Within vdW-DF2, CsScS2 in R-3m, rhombohedral is found to have a lowest optical phonon at the zone centre (negative if imaginary) of 68.72 cm⁻¹.

Na2MoOBr5 in I4mm was studied in PBEsol (remark: not the ground state), where its lowest optical phonon at the zone centre (negative if imaginary) equals -46.84 cm⁻¹.

Within PBEsol, BaGaAs in P3m1, trigonal (lattice fixed to that of BaGaSb) is found to have a lowest optical phonon at the zone centre (negative if imaginary) of 87.37 cm⁻¹.

cotunnite hafnium dioxide (under biaxial strain of +2.4% in the (001) plane, other dimensions fixed) was studied in r2SCAN, where its lowest optical phonon at the zone centre (negative if imaginary) equals 75.61 cm⁻¹, its mean electronic relative permittivity equals 5.326 and its long-wavelength refractive index (mean over directions) equals 2.308. In the lab, unstrained HfO2 (phase not stated) shows an electronic permittivity of 4 (refractive index squared) and a refractive index of 1.95 (infrared).

Within PBEsol, TiFeCoSi in F-43m, cubic (under biaxial strain of +1.5% in the (001) plane, other dimensions fixed) is found to have a lowest optical phonon at the zone centre (negative if imaginary) of 226.2 cm⁻¹.

chalcopyrite magnesium silicon arsenide (under biaxial strain of +3% in the (001) plane, other dimensions fixed) was studied in SevenNet-l3i5+D3(BJ) (machine-learned potential), where its lowest optical phonon at the zone centre (negative if imaginary) equals 78.69 cm⁻¹.

Ta3Pb in Cmcm, orthorhombic was studied in PET-OMat-S (machine-learned potential), where its lowest optical phonon at the zone centre (negative if imaginary) equals 55.15 cm⁻¹.

Within PET-OMat-S (machine-learned potential), V6Mo3MnCr2 in Cmmm, orthorhombic (+2.4% uniaxial deformation along [010]) is found to have a lowest optical phonon at the zone centre (negative if imaginary) of 139.1 cm⁻¹.

Within PET-OMat-S (machine-learned potential), Lu2MoO6 in I-42m, tetragonal is found to have a lowest optical phonon at the zone centre (negative if imaginary) of 76.50 cm⁻¹.

Within r2SCAN+D3(BJ), TiMoSSe3 in P3m1, trigonal ((0001)-plane biaxial strain: +1.6%) is found to have a lowest optical phonon at the zone centre (negative if imaginary) of 25.47 cm⁻¹.

Mn2SnSe4 in Cmmm, orthorhombic (lattice fixed to that of Mn2SnS4) was studied in r2SCAN, where its lowest optical phonon at the zone centre (negative if imaginary) equals 68.80 cm⁻¹.

ordered CuIn0.5Al0.5Te2 in I-4, tetragonal was studied in PBEsol, where its lowest optical phonon at the zone centre (negative if imaginary) equals 52.26 cm⁻¹, its mean lattice thermal conductivity at 300 K equals 8.751 W/(m K), its lattice thermal conductivity across the c axis at 300 K equals 8.990 W/(m K), its lattice thermal conductivity along the c axis at 300 K equals 8.274 W/(m K) and its mean lattice thermal conductivity at 300 K with a single isotope of each element equals 8.906 W/(m K).

Within PET-MAD-S 1.6 (machine-learned potential), Y2PTe in R-3m is found to have a lowest optical phonon at the zone centre (negative if imaginary) of 106.3 cm⁻¹.

Within PBEsol, La3Y3Bi3Te2Se in Cm (at 1 GPa) is found to have a lowest optical phonon at the zone centre (negative if imaginary) of 47.58 cm⁻¹.

Mg4CuGa in I422 (+3% biaxial strain in the (100) plane) was studied in r2SCAN, where its lowest optical phonon at the zone centre (negative if imaginary) equals 100.6 cm⁻¹.

V2Co3Ni in Cmmm was studied in r2SCAN, where its lowest optical phonon at the zone centre (negative if imaginary) equals 144.0 cm⁻¹.

Within r2SCAN, CdHg6S7 in R3m is found to have a lowest optical phonon at the zone centre (negative if imaginary) of 15.08 cm⁻¹.

Au3AgCu2 in P4/mmm, tetragonal was studied in EAM (force field), where its lowest optical phonon at the zone centre (negative if imaginary) equals 49.32 cm⁻¹.

ZrPt5 in Cmmm was studied in SevenNet-0 (machine-learned potential), where its lowest optical phonon at the zone centre (negative if imaginary) equals 45.00 cm⁻¹.

Hf3ZrCN3 in Pm-3m, cubic ((110)-plane biaxial strain: +0.8%) was studied in r2SCAN, where its lowest optical phonon at the zone centre (negative if imaginary) equals 146.9 cm⁻¹.

InGeCrF6 in P3, trigonal was studied in rVV10, where its lowest optical phonon at the zone centre (negative if imaginary) equals 53.47 cm⁻¹.

Within GFN1-xTB (tight binding), In4GaP5 in R3m is found to have a lowest optical phonon at the zone centre (negative if imaginary) of 35.55 cm⁻¹.

Within HSE06, Ti4CdC2P in P-6m2, hexagonal is found to have a lowest optical phonon at the zone centre (negative if imaginary) of 77.17 cm⁻¹.

zinc telluride in P63mc, hexagonal was studied in Stillinger-Weber (force field), where its lowest optical phonon at the zone centre (negative if imaginary) equals 27.76 cm⁻¹.